Calculated properties

1. an adlayer of CH on Rh(111), 1.01 nm² cell: rev-vdW-DF2 work function (7.9 per nm²) 4.18 eV, mean Bader charge per adsorbate (7.9 per nm²) -0.28 e, work function (9.9 per nm²) 3.92 eV, mean Bader charge per adsorbate (9.9 per nm²) -0.26 e, work function (11.9 per nm²) 3.70 eV, mean Bader charge per adsorbate (11.9 per nm²) -0.26 e
2. Pt(111) + 3.7 H/nm² (adsorbed on the bare surface), periodic surface cell, 0.80 nm² in area: RPBE//r2SCAN+rVV10 (remark: r2SCAN+rVV10 missed its lab check on level shifts; r2SCAN+rVV10's magnetism here may be an artefact) work function 5.37 eV, change in work function from the unmodified surface -0.13 eV
3. clean (111) facet of Cu, inhibitor layer of acetylacetone (enol) (bound by Hacac → C5H7O2* + ½ H2), A = 1.48 nm², θ = 0.7 molecules nm⁻²: r2SCAN+rVV10 work function 3.96 eV
4. ruthenium aluminide [Pm-3m], free-standing (110) nanofilm (thickness 0.63 nm), slab of 3 atomic layers, ordered N adlayer (7.9 atoms/nm²) on the top surface: PBEsol on rescaled r2SCAN geometries (remark: this method missed its lab check on elements' work functions) work function (mean of the top and bottom faces) 5.27 eV
5. adlayer of acac on the Co/Si-terminated CoSi₂(110) surface, 1.21 nm² cell, acac: acetylacetonate: rev-vdW-DF2 (remark: the surface itself rearranges) work function (4.1 per nm²) 3.98 eV, mean Bader charge per adsorbate (4.1 per nm²) -0.89 e
6. Rh adatom on free-standing DV-graphene, adatom at its adsorption site, supercell with 70 sheet atoms: r2SCAN+rVV10 work function (on the atom's side) 4.24 eV
7. Ag [Fm-3m], free-standing 0.71 nm thick (111) film, 3 atomic layers: RPBE on rescaled r2SCAN geometries (remark: this method missed its lab check on elements' work functions) work function 4.31 eV
8. pseudomorphic Zn on bare TiC(100), 1 monolayer: r2SCAN+rVV10 work function 4.71 eV, shortest distance from the first layer to substrate C 2.04 Å, Bader charge per atom of the first layer 0.10 e, magnitude of the top layer's Hirshfeld spin moment per atom 0.00 μB
9. Ir(100) + 20.4 H/nm² (adsorbed on the bare surface), periodic surface cell, 1.18 nm² in area: r2SCAN+rVV10 (remark: this method missed its lab check on level shifts) work function 5.17 eV, change in work function from the unmodified surface -0.56 eV
10. bare Al(111), 0.83 nm² cell: r2SCAN+rVV10 work function 4.19 eV
11. Ru₂Si [Pnma], freestanding [001]-oriented nanowire, 0.45 nm in diameter,, modeled as a periodic Ru₆Si₃ cell of 9 atoms: r²SCAN (remark: this method missed its lab check on elements' work functions; partly reconstructed from the ideal cut; magnetic here, unlike the bulk, perhaps spuriously; counted from a Fermi level inside its gap) work function 4.28 eV
12. clean (0001) facet of Ru, inhibitor layer of pyridine (bound by pyridine → pyridine*), A = 1.57 nm², θ = 0.6 molecules nm⁻²: r2SCAN+rVV10 work function 4.57 eV